compound; theory; valence-band edge of the film above that of the substrate [eV]; conduction-band edge of the film above that of the substrate [eV]
KMgF3 (100) (Pm-3m)/SiS2 (110) (Ibam) stack, fit 2; r2SCAN+rVV10 with HSE06 band edges; -2.50; 3.42
LaAlO3 (11-20) (R-3c)/CuBS2 (101) (I-42d) stack; r2SCAN+rVV10 with HSE06 band edges; -2.60; -0.0926
BaS (100) (Fm-3m)/CsPbF3 (100) (Pm-3m) stack; r2SCAN+rVV10 with HSE06 band edges; 0.603; 0.907
ZnS (110) (F-43m)/AlGa3N4 (010) (Cm) [wurtzite (11-20)] stack, fit 2; r2SCAN+rVV10 with HSE06 band edges; 0.773; 0.445